Calculated properties

r2SCAN gives cubic Sc<sub>3</sub>Al<sub>5</sub>O<sub>12</sub> (Ia-3d, cubic) a surface energy of the lowest termination of (001) of 1.529 J/m².
r²SCAN+rVV10 gives cubic GaN a surface energy of the lowest termination of (001) of 2.863 J/m² and a work function of the lowest termination of (001) of 4.45 eV.
r²SCAN+rVV10 gives C-type Y<sub>2</sub>O<sub>3</sub> a surface energy of the lowest termination of (001) of 2.114 J/m².
r²SCAN+rVV10 gives trigonal LaAl<sub>2</sub>Ge<sub>2</sub> (P-3m1, trigonal) (face: (0 0 1)) a surface energy of the lowest termination of (001) of 0.98 J/m².
r²SCAN+rVV10 gives tetragonal AgCdZnGaS<sub>4</sub> (I-4, tetragonal) a surface energy of the lowest termination of (001) of 0.682 J/m².
r²SCAN+rVV10 gives Ba4SiAs4 (P-43n) a surface energy of the lowest termination of (001) of 0.569 J/m².
optB86b-vdW gives rhombohedral Y<sub>3</sub>N<sub>2</sub> (R-3m, rhombohedral) (face: (0 0 1)) a surface energy of the lowest termination of (001) of 1.12 J/m² and a work function of the lowest termination of (001) of 4.18 eV.
r2SCAN predicts that hexagonal Pt<sub>2</sub>InSb (P-6m2, hexagonal) (face: (0 0 1)) has a surface energy of the lowest termination of (001) of 0.68 J/m² and a work function of the lowest termination of (001) of 4.84 eV.
PBEsol predicts that monoclinic Li<sub>3</sub>Cu<sub>6</sub>Al (P2<sub>1</sub>/m, monoclinic) (face: (0 0 1)) has a surface energy of the lowest termination of (001) of 0.67 J/m².
r²SCAN+rVV10 gives stannite Cu<sub>2</sub>CdSnSe<sub>4</sub> (I-42m, tetragonal) (face: (0 0 1)) a surface energy of the lowest termination of (001) of 0.40 J/m².
r²SCAN+rVV10 predicts that pyrochlore Lu<sub>2</sub>Ge<sub>2</sub>O<sub>7</sub> has a surface energy of the lowest termination of (001) of 2.001 J/m².
r2SCAN gives stannite Cu<sub>2</sub>GeS<sub>4</sub>Zn a surface energy of the lowest termination of (001) of 0.493 J/m².
r2SCAN gives chalcopyrite CuGaS<sub>2</sub> (I-42d, tetragonal) (face: (0 0 1)) a surface energy of the lowest termination of (001) of 0.849 J/m².
r2SCAN gives D019 YAl<sub>3</sub> (face: (0 0 1)) a surface energy of the lowest termination of (001) of 1.40 J/m².
r2SCAN gives cubic CdPo (F-43m, cubic) a surface energy of the lowest termination of (001) of 0.254 J/m².
r2SCAN gives scheelite-type SrZnF<sub>4</sub> a surface energy of the lowest termination of (001) of 0.544 J/m².
r2SCAN gives cubic La<sub>3</sub>Al<sub>5</sub>O<sub>12</sub> (Ia-3d, cubic) a surface energy of the lowest termination of (001) of 1.205 J/m².
r²SCAN+rVV10 predicts that GdSb2 (Cmce) (face: (0 0 1)) has a surface energy of the lowest termination of (001) of 0.60 J/m² and a work function of the lowest termination of (001) of 4.56 eV.
r2SCAN gives ScCoC2 (P4/nmm) (face: (0 0 1)) a surface energy of the lowest termination of (001) of 1.68 J/m² and a work function of the lowest termination of (001) of 3.47 eV.
r²SCAN+rVV10 predicts that stannite Ag<sub>2</sub>CdSnS<sub>4</sub> has a surface energy of the lowest termination of (001) of 0.392 J/m².
r2SCAN gives MAX-phase Ti<sub>2</sub>GaN (face: (0 0 1)) a surface energy of the lowest termination of (001) of 1.95 J/m² and a work function of the lowest termination of (001) of 4.20 eV.
r²SCAN+rVV10 predicts that chalcopyrite CuAlTe<sub>2</sub> has a surface energy of the lowest termination of (001) of 0.499 J/m².
PBEsol gives orthorhombic Sc<sub>3</sub>RuC<sub>4</sub> (Immm, orthorhombic) (face: (0 0 1)) a surface energy of the lowest termination of (001) of 1.93 J/m² and a work function of the lowest termination of (001) of 2.23 eV.
PBEsol predicts that Sc3OsC4 (Immm) (face: (0 0 1)) has a surface energy of the lowest termination of (001) of 1.95 J/m² and a work function of the lowest termination of (001) of 2.23 eV.